First-principles data

Within PBEsol, MgZn3O4 (P3m1) (+3% uniaxial strain along [0001]) (remark: doubtful) is found to have an ε∞ (isotropic average) of 4.567.
Hf2ZrO6 (I4/mmm, No. 139) (P = 4 GPa) was studied in r2SCAN, where its conduction-band effective mass equals 1.02 m_e.
Ta3Nb3Si4 (Amm2, No. 38) (+1.6% biaxial strain parallel to (001)) was studied in PBE, where its density of states N(E) averaged over approximately EF ± 0.2 eV equals 0.636 states/eV per atom, its strain energy equals 8.721 meV/atom and its mean biaxial stress (tension positive) equals 5.538 GPa.
Na2Bi2O3Se (Imm2, No. 44) was studied in LDA, where its computed band gap Eg equals 1.50 eV.